Formula, Symmetry, Case, Functional, Result
WB2, R-3m, -, r2SCAN meta-GGA, formation energy -0.35 eV/atom
Zr3Pb, P63/mmc, -, r2SCAN meta-GGA, formation energy -0.22 eV/atom
Ta6AgAu, P4/mmm, (1+1) SL, DFT (PBEsol), formation energy 0.07 eV/atom
Hf3Zr3FeSe2, P-62m, (1+1) SL, DFT (PBEsol), volume 18.4 Å³/atom